Calculated properties

crystal; symmetry; case; theory; N(E) within ~0.4 eV of EF [states/eV per atom]
Ni3Cu3S8; #166; -; DFT-PBEsol; 0.646
Au7Bi; #225; neutral antisite gold on the bismuth sublattice (AuBi), supercell of 32 atoms; DFT-HSE06; 0.243
Y3AsTe2; #164; zirconium substitutional on yttrium (ZrY) (next to 3 As and 3 Te), 1/12 substitution; DFT-HSE06; 0.439
Zr3S4Te2; #156; -; DFT-r2SCAN; 0.242